Computed values

Within ωB97M-V/SMD//B3LYP-D4 with no outer waters, aqueous [Ti(C4H3O5)(OH)(H2O)2] (distorted octahedral, singlet, ligand bound by 1 alcohol O and 2 carboxyl O; ligand, in any protonation state: L-malate) is found to have an intrinsic atomic orbital charge on Ti of 1.49 e, an intrinsic atomic orbital charge on the L-malate ligand of -1.60 e, an intrinsic atomic orbital charge on the hydroxide ligand of -0.29 e, a mean intrinsic atomic orbital charge per water ligand of 0.20 e and an intrinsic atomic orbital charge on the most positive H of 0.445 e.
Within ωB97M-V/SMD//B3LYP-D4 with no outer waters, [TiO(NO3)(OH)(H2O)3](aq) (distorted octahedral, singlet, ligand bound by 1 O; ligand, in any protonation state: nitrate) is found to have an intrinsic atomic orbital charge on Ti of 1.39 e, an intrinsic atomic orbital charge on the NO3 ligand of -0.75 e, a mean intrinsic atomic orbital charge per water ligand of 0.15 e, an intrinsic atomic orbital charge on the oxo ligand of -0.67 e, an intrinsic atomic orbital charge on the hydroxide ligand of -0.42 e and an intrinsic atomic orbital charge on the most positive H of 0.447 e.
Within ωB97M-V/SMD//B3LYP-D4 with no outer waters, [Ti(C2H4NO2)(OH)3(H2O)](aq) (distorted octahedral, singlet, ligand bound by 1 amine N and 1 carboxyl O; ligand, in any protonation state: glycinate) is found to have an intrinsic atomic orbital charge on Ti of 1.47 e, an intrinsic atomic orbital charge on the glycinate ligand of -0.45 e, an intrinsic atomic orbital charge on the water ligand of 0.14 e, a mean intrinsic atomic orbital charge per hydroxide ligand of -0.38 e and an intrinsic atomic orbital charge on the most positive H of 0.431 e.
[Ti(C6H5O2)(OH)(H2O)4]²⁺(aq) (octahedral, singlet, ligand bound by 1 phenolic O, protonated at phenolic O; ligand, in any protonation state: catecholate) was studied in ωB97M-V/SMD//B3LYP-D4 with no outer waters, where its intrinsic atomic orbital charge on Ti equals 1.52 e, its intrinsic atomic orbital charge on the catecholate ligand equals -0.14 e, its mean intrinsic atomic orbital charge per water ligand equals 0.21 e, its intrinsic atomic orbital charge on the hydroxide ligand equals -0.23 e and its intrinsic atomic orbital charge on the most positive H equals 0.456 e.
aqueous [TiF4(H2O)2] (octahedral, singlet) was studied in ωB97M-V/SMD//B3LYP-D4 with no outer waters, where its intrinsic atomic orbital charge on Ti equals 1.67 e, its mean intrinsic atomic orbital charge per F ligand equals -0.51 e, its mean intrinsic atomic orbital charge per water ligand equals 0.18 e and its intrinsic atomic orbital charge on the most positive H equals 0.441 e.
[Ti(OH)(H2O)5]³⁺(aq) (octahedral coordination, spin singlet) was studied in ωB97M-V/SMD//B3LYP-D4 with no outer waters, where its intrinsic atomic orbital charge on Ti equals 1.60 e, its mean intrinsic atomic orbital charge per water ligand equals 0.29 e, its intrinsic atomic orbital charge on the hydroxide ligand equals -0.03 e and its intrinsic atomic orbital charge on the most positive H equals 0.470 e.
[TiO(C7H3NO4)(H2O)3](aq) (pentagonal bipyramidal, singlet, ligand bound by 2 carboxyl O and 1 ring N; ligand, in any protonation state: dipicolinate) was studied in ωB97M-V/SMD//B3LYP-D4 with no outer waters, where its intrinsic atomic orbital charge on Ti equals 1.36 e, its intrinsic atomic orbital charge on the dipicolinate ligand equals -1.16 e, its intrinsic atomic orbital charge on the oxo ligand equals -0.64 e, its mean intrinsic atomic orbital charge per water ligand equals 0.15 e and its intrinsic atomic orbital charge on the most positive H equals 0.437 e.
[TiCl4(H2O)2](aq) (octahedral coordination, spin singlet) was studied in ωB97M-V/SMD//B3LYP-D4 with no outer waters, where its intrinsic atomic orbital charge on Ti equals 1.09 e, its mean intrinsic atomic orbital charge per Cl ligand equals -0.37 e, its mean intrinsic atomic orbital charge per water ligand equals 0.19 e and its intrinsic atomic orbital charge on the most positive H equals 0.441 e.
Within ωB97M-V/SMD//B3LYP-D4 with no outer waters, [Ti(OH)4(H2O)2](aq) (distorted octahedral structure, 2S + 1 = 1) is found to have an intrinsic atomic orbital charge on Ti of 1.49 e, a mean intrinsic atomic orbital charge per hydroxide ligand of -0.43 e, a mean intrinsic atomic orbital charge per water ligand of 0.12 e and an intrinsic atomic orbital charge on the most positive H of 0.427 e.
aqueous [Ti(C6H4O2)(OH)3(H2O)]⁻ (distorted octahedral, singlet, ligand bound by 2 phenolic O; ligand, in any protonation state: catecholate) was studied in ωB97M-V/SMD//B3LYP-D4 with no outer waters, where its intrinsic atomic orbital charge on Ti equals 1.46 e, its intrinsic atomic orbital charge on the catecholate ligand equals -1.21 e, its mean intrinsic atomic orbital charge per hydroxide ligand equals -0.45 e, its intrinsic atomic orbital charge on the water ligand equals 0.11 e and its intrinsic atomic orbital charge on the most positive H equals 0.423 e.
Within ωB97M-V/SMD//B3LYP-D4 with no outer waters, [TiOF3(OH)]²⁻ dissolved in water (distorted square pyramidal, S = 0) is found to have an intrinsic atomic orbital charge on Ti of 1.48 e, a mean intrinsic atomic orbital charge per F ligand of -0.66 e, an intrinsic atomic orbital charge on the hydroxide ligand of -0.61 e, an intrinsic atomic orbital charge on the oxo ligand of -0.88 e and an intrinsic atomic orbital charge on the most positive H of 0.373 e.
[TiCl(OH)3(H2O)2](aq) (distorted octahedral structure, 2S + 1 = 1) was studied in ωB97M-V/SMD//B3LYP-D4 with no outer waters, where its intrinsic atomic orbital charge on Ti equals 1.41 e, its intrinsic atomic orbital charge on the Cl ligand equals -0.61 e, its mean intrinsic atomic orbital charge per hydroxide ligand equals -0.36 e, its mean intrinsic atomic orbital charge per water ligand equals 0.14 e and its intrinsic atomic orbital charge on the most positive H equals 0.433 e.
Within ωB97M-V/SMD//B3LYP-D4 with no outer waters, aqueous [TiOCl(H2O)4]⁺ (distorted octahedral, singlet) is found to have an intrinsic atomic orbital charge on Ti of 1.34 e, an intrinsic atomic orbital charge on the Cl ligand of -0.51 e, a mean intrinsic atomic orbital charge per water ligand of 0.19 e, an intrinsic atomic orbital charge on the oxo ligand of -0.57 e and an intrinsic atomic orbital charge on the most positive H of 0.452 e.
Within ωB97M-V/SMD//B3LYP-D4 with no outer waters, [Ti(C6H6NO6)(OH)(H2O)](aq) (distorted octahedral, singlet, ligand bound by 1 amine N and 3 carboxyl O; ligand, in any protonation state: nitrilotriacetate) is found to have an intrinsic atomic orbital charge on Ti of 1.50 e, an intrinsic atomic orbital charge on the nitrilotriacetate ligand of -1.46 e, an intrinsic atomic orbital charge on the hydroxide ligand of -0.24 e, an intrinsic atomic orbital charge on the water ligand of 0.21 e and an intrinsic atomic orbital charge on the most positive H of 0.450 e.
Within ωB97M-V/SMD//B3LYP-D4 with no outer waters, TiO(OH)3⁻ (aq) (tetrahedral, spin multiplicity 1) is found to have an intrinsic atomic orbital charge on Ti of 1.40 e, an intrinsic atomic orbital charge on the oxo ligand of -0.86 e, a mean intrinsic atomic orbital charge per hydroxide ligand of -0.51 e and an intrinsic atomic orbital charge on the most positive H of 0.395 e.